We ran HSE06-D3//r²SCAN+rVV10 on adsorbed ZrF₄ on hydroxylated alpha-Al₂O₃(0001), 15.3 bridging OH/nm² (associative (non-dissociative) adsorption at 0.73 nm⁻²) (remark: not checked against measurements) and found that its adsorption energy, negative when adsorption is favourable is -2.39 eV.